First-principles data

cubic Sc2O3, rhenium-for-scandium substitution, site 8a, first coordination shell 6 × O, average site–O distance 2.12 Å; DD-RSH-CAM; ZPL position for electron capture by a center of charge +2: 4.51 eV; relaxation energy for electron capture in charge state +2: 1.12 eV; average vibrational quantum for electron capture by a centre of charge +2: 87 meV; lower bound to the Huang-Rhys S factor for electron capture at a centre in charge state +2: 12.9; classical barrier for electron capture by multiphonon emission at a center of charge +2: 2.55 eV; PL peak position for radiative electron capture by the +2 charge state: 3.38 eV
ordered Mg0.75Cd0.25Te (space group P-43m), zirconium-for-magnesium substitution, ordered phase of the alloy; r2SCAN+rVV10 with HSE06 band edges; ZPL position for electron capture by a center of charge +2: 1.58 eV; relaxation energy for electron capture in charge state +2: 0.20 eV; average vibrational quantum for electron capture by a centre of charge +2: 23 meV; lower bound to the Huang-Rhys S factor for electron capture at a centre in charge state +2: 8.9; classical barrier for electron capture by multiphonon emission at a center of charge +2: 2.31 eV; spectral width of the emission at T = 300 K (e⁻ capture, initial q = +2): 0.25 eV
HfZrO4 (space group P21), interstitial Co, an ordered alloy; r2SCAN with HSE06 band edges (remark: a lower state may be missing); ZPL position for electron capture by a center of charge +2: 3.06 eV; relaxation energy for electron capture in charge state +2: 1.16 eV; average vibrational quantum for electron capture by a centre of charge +2: 69 meV; lower bound to the Huang-Rhys S factor for electron capture at a centre in charge state +2: 16.7; classical barrier for electron capture by multiphonon emission at a center of charge +2: 0.78 eV; spectral width of the emission at T = 300 K (e⁻ capture, initial q = +2): 0.71 eV
ordered Ga0.75Al0.25P (space group P-43m), germanium-for-phosphorus substitution, ordered phase of the alloy; r2SCAN with HSE06 band edges (remark: this method missed its lab check on levels); ZPL position for electron capture by a center of charge 0: 1.75 eV; relaxation energy for electron capture in charge state 0: 0.25 eV; average vibrational quantum for electron capture by a centre of charge 0: 37 meV; lower bound to the Huang-Rhys S factor for electron capture at a centre in charge state 0: 6.7; classical barrier for electron capture by multiphonon emission at a center of charge 0: 2.25 eV; spectral width of the emission at T = 300 K (e⁻ capture, initial q = 0): 0.29 eV
ordered Mg0.25Zn0.75Se (space group P-43m), chromium at an interstitial site, ordered phase of the alloy; DD-RSH-CAM (remark: a lower state may be missing; this method missed its lab check on levels); ZPL position for electron capture by a center of charge +2: 1.88 eV; relaxation energy for electron capture in charge state +2: 0.50 eV; PL peak position for radiative electron capture by the +2 charge state: 1.38 eV; spectral width of the emission at T = 300 K (e⁻ capture, initial q = +2): 0.39 eV
alpha-quartz GeO2 (space group P3_121), lead-for-germanium substitution; r2SCAN with HSE06 band edges; 0–0 transition energy for hole capture starting from charge state -2: 3.95 eV; relaxation energy for hole capture in charge state -2: 1.13 eV; average phonon energy ⟨ħω⟩ for hole trapping at a defect of charge -2: 44 meV; classical hole capture barrier from the configuration coordinate diagram (initial charge -2): 1.75 eV; luminescence band width at 300 K for capture of a hole by the defect with charge -2: 0.63 eV
ordered Mg0.125Zn0.875Se (space group F-43m), nitrogen at an interstitial site, ordered phase of the alloy; r2SCAN with HSE06 band edges (remark: a lower state may be missing); 0–0 transition energy for hole capture starting from charge state -1: 1.70 eV; relaxation energy for hole capture in charge state -1: 0.79 eV; average phonon energy ⟨ħω⟩ for hole trapping at a defect of charge -1: 26 meV; classical hole capture barrier from the configuration coordinate diagram (initial charge -1): 0.26 eV; luminescence band width at 300 K for capture of a hole by the defect with charge -1: 0.50 eV
GaAl3P4 (space group P-43m), Cu on Al's site, an ordered alloy; HSE06 (remark: this method missed its lab check on levels); ZPL position for electron capture by a center of charge -1: 1.09 eV; relaxation energy for electron capture in charge state -1: 0.20 eV; average vibrational quantum for electron capture by a centre of charge -1: 34 meV; lower bound to the Huang-Rhys S factor for electron capture at a centre in charge state -1: 5.8; classical barrier for electron capture by multiphonon emission at a center of charge -1: 0.99 eV; PL peak position for radiative electron capture by the -1 charge state: 0.89 eV
ordered In0.5Al0.5P (space group P-4m2), cerium-for-aluminum substitution; r2SCAN with HSE06 band edges (remark: not checked against measurements); ZPL position for electron capture by a center of charge +1: 1.91 eV; relaxation energy for electron capture in charge state +1: 0.24 eV; average vibrational quantum for electron capture by a centre of charge +1: 28 meV; classical barrier for electron capture by multiphonon emission at a center of charge +1: 2.94 eV; spectral width of the emission at T = 300 K (e⁻ capture, initial q = +1): 0.27 eV
rhombohedral BaTiO3 (space group R3m), vanadium (V, which isn't a vacancy) on Ti's site; r2SCAN with HSE06 band edges (remark: this method missed its lab check on levels); 0–0 transition energy for hole capture starting from charge state 0: 2.52 eV; relaxation energy for hole capture in charge state 0: 1.07 eV; average phonon energy ⟨ħω⟩ for hole trapping at a defect of charge 0: 66 meV; lower bound to the Huang-Rhys S factor for hole capture at a centre in charge state 0: 16.1; classical hole capture barrier from the configuration coordinate diagram (initial charge 0): 0.50 eV; luminescence band width at 300 K for capture of a hole by the defect with charge 0: 0.68 eV
ordered AlSb0.75As0.25 (space group P-43m), niobium-for-aluminum substitution, ordered phase of the alloy; r2SCAN+rVV10 with HSE06 band edges; ZPL position for electron capture by a center of charge +1: 1.09 eV; relaxation energy for electron capture in charge state +1: 0.08 eV; spectral width of the emission at T = 300 K (e⁻ capture, initial q = +1): 0.15 eV
ordered Mg0.5Zn0.5O (space group Pmc2_1), niobium-for-zinc substitution, ordered phase of the alloy; DD-RSH-CAM; 0–0 transition energy for hole capture starting from charge state +2: 3.38 eV; relaxation energy for hole capture in charge state +2: 1.46 eV; average phonon energy ⟨ħω⟩ for hole trapping at a defect of charge +2: 78 meV; lower bound to the Huang-Rhys S factor for hole capture at a centre in charge state +2: 18.8; classical hole capture barrier from the configuration coordinate diagram (initial charge +2): 0.63 eV; luminescence peak if a centre of charge +2 captures a hole radiatively: 1.92 eV
ordered In0.25Al0.75As (space group P-43m), copper-for-indium substitution, ordered phase of the alloy; DD-RSH-CAM (remark: may be too deep; this method missed its lab check on levels); ZPL position for electron capture by a center of charge -1: 0.79 eV; relaxation energy for electron capture in charge state -1: 0.17 eV; average vibrational quantum for electron capture by a centre of charge -1: 31 meV; lower bound to the Huang-Rhys S factor for electron capture at a centre in charge state -1: 5.6; classical barrier for electron capture by multiphonon emission at a center of charge -1: 0.56 eV; PL peak position for radiative electron capture by the -1 charge state: 0.62 eV
luzonite Ga0.75Al0.25As, bismuth-for-gallium substitution, ordered phase of the alloy; r2SCAN with HSE06 band edges; ZPL position for electron capture by a center of charge +1: 0.88 eV; relaxation energy for electron capture in charge state +1: 0.12 eV; average vibrational quantum for electron capture by a centre of charge +1: 29 meV; lower bound to the Huang-Rhys S factor for electron capture at a centre in charge state +1: 4.2; classical barrier for electron capture by multiphonon emission at a center of charge +1: 1.18 eV; spectral width of the emission at T = 300 K (e⁻ capture, initial q = +1): 0.20 eV